Computed values

## GaCuMn(11-20) surface in P-6m2, no. 187, 4.1 Å film
AM05 results
average DOS within approximately ±0.2 eV of the Fermi level: 0.845 states/eV per atom
spin polarization near the Fermi level: -52.67 %
maximum local spin moment: 3.293 μB